Computed values

β-GaS [P6₃/mmc]
functional: LDA
lowest ω_opt(Γ) (< 0 if imaginary): 25.38 cm⁻¹

C11b MoGe₂, shear strain of +1.5% between the [001] and [100] directions
functional: HSE12
lowest ω_opt(Γ) (< 0 if imaginary): 189.2 cm⁻¹